DFT results

| crystal | symmetry | system | method | remark | result |
|---|---|---|---|---|---|
| tetragonal AlPd3 (101) | I4/mcm, tetragonal | d_slab = 8.9 Å | HSE06 | - | density of states within about 0.2 eV of the Fermi level 0.238 states/eV per atom |
| tetragonal Ni2MgSi2 | I4/mmm, tetragonal | substitutional germanium on the silicon site, on 1 of 10 sublattice sites | r2SCAN | - | lattice constant a 3.819 Å; lattice constant c 9.568 Å; mean distance from the doped site to its 5 nearest neighbours 2.344 Å; change in volume per atom 0.890 % |
| tetragonal YMg5Ba4 (110) | P4/mmm, tetragonal | d_slab = 5.8 Å | r2SCAN | - | mean distance to the nearest neighbour 3.383 Å; distance between the film's outermost nuclei 3.624 Å; shortest distance between two atoms 3.062 Å |
| monoclinic AlCu12PtCo2 | C2/m, monoclinic | neutral aluminum antisite on the cobalt site, simulation box of 32 atoms | PBEsol | - | density of states within about 0.4 eV of the Fermi level 0.558 states/eV per atom; spin polarisation near the Fermi level -39.43 %; net spin moment of the cell 4.194 μB; largest spin moment on one atom 1.430 μB |
| trigonal tin ditelluride (SnTe2) | P-3m1, trigonal | (0001) surface, d_slab = 11.3 Å | PBEsol | - | work function 4.91 eV |
| alpha-titanium | P63/mmc, hexagonal | substitutional antimony, on 1 of 36 sublattice sites | SOGGA | - | density of states within about 0.4 eV of the Fermi level 1.266 states/eV per atom |
| rhombohedral Sn2Ge2STe3 | R3m, rhombohedral | neutral germanium monovacancy (next to 3 S and 3 Te), simulation box of 32 atoms | r2SCAN | - | mean outward shift of the defect site's first shell of neighbours 0.030 Å; largest shift of a host atom 0.570 Å |
| H2CuSeO5 | P-1 | neutral H vacancy (site 2 of 2), 36-atom cell, from the pure elements | PBEsol | doubtful | defect formation energy 2.36 eV |
| rhombohedral IrSr6Ba8 | R-3, rhombohedral | substitutional lanthanum on the barium site (12-fold site), on 1 of 16 sublattice sites | r2SCAN+rVV10 | - | density of states within about 0.4 eV of the Fermi level 1.289 states/eV per atom |
| Cu4Co | - | (0001) thin film, approximately 10 Å thick, {111} in cubic notation, with ruthenium replacing the outermost copper | MS-B86bl | - | net moment 0.42 μB/atom |
| monoclinic Pt16Sn2W9 | C2/m, monoclinic | middle pair | HISS | doubtful: it includes the strain energy of another functional's geometry | interaction energy of the pair (negative for attraction) 0.112 eV |
| tetragonal Al2NiNb | I-4m2, tetragonal | substitutional cadmium on the aluminum site (site 2 of 2), 5.56% Cd doping | r2SCAN | - | lattice constant a 3.804 Å; lattice constant c 8.108 Å; mean distance from the doped site to its 12 nearest neighbours 2.805 Å; change in volume per atom 0.971 % |